PBE predicts that FeBiCl (space group Pmn21) has a density of states within about 0.2 eV of the Fermi level of 0.748 states/eV per atom, a spin polarisation near the Fermi level of -37.16 % and a largest spin moment on one atom of 2.563 μB.
PBEsol gives ordered Sn0.5Ge0.5 (space group R3m) ((0001) biaxial strain, ε = +0.5%) a density of states within about 0.2 eV of the Fermi level of 0.124 states/eV per atom, an energy relative to the unstrained cell of 0.389 meV/atom and a mean in-plane stress, positive in tension of 0.488 GPa.
EAM (force field) gives WMo2 (space group Fmmm) (uniaxial [001] strain of +3%) a volume of 16.0 Å³ per atom.
LDA predicts that CsCl-type MgSc (ε = +2% along [110], all other strain components zero) (remark: without LO-TO splitting) has a highest zone-center phonon of 280 cm⁻¹.
r²SCAN+rVV10 predicts that PbCdS2 (space group Cm) (with the lattice vectors of PbCdSe2) has a mean distance to the nearest neighbour of 2.584 Å and a mean distance from the S site to its first shell of neighbours of 2.807 Å.
mBJ predicts that PbCdSeTe (space group R3m) has a computed smallest direct gap of 1.430 eV.
PBEsol gives Si2VMo2N5 (space group R3m) (-1.5% uniaxial strain along [0001]) a mean transverse strain of 0.282 %.
PBE predicts that CsCl-type MnZn ((001) biaxial strain, ε = +1.6%) has a density of 7.220 g/cm³, a mean distance to the nearest neighbour of 2.621 Å, a shortest distance from Zn to its first shell of neighbours of 2.621 Å, a longest distance from Zn to its first shell of neighbours of 2.621 Å and a strain normal to the (001) plane of -2.897 %.
PBE gives InCrO3 (space group R3c) an electron effective mass of 0.38 electron masses.
LDA predicts that NaBaZrNbO6 (space group F-43m) has a computed smallest direct gap of 2.352 eV.
PET-OMAD-S (machine-learned potential) gives InBPAs (space group Pmm2) a shear modulus (Hill average) of 39.99 GPa, a Young's modulus (Hill average) of 104.4 GPa, a Poisson's ratio (Hill average) of 0.305, a Vickers hardness (empirical estimate) of 6.038 GPa, a longitudinal speed of sound in a polycrystal of 5.256 km/s and a transverse speed of sound in a polycrystal of 2.783 km/s.
AM05 predicts that VTaCSi (space group R3m) has a density of states within about 0.2 eV of the Fermi level of 0.882 states/eV per atom and a mean Fermi velocity of 3.510 10⁵ m/s.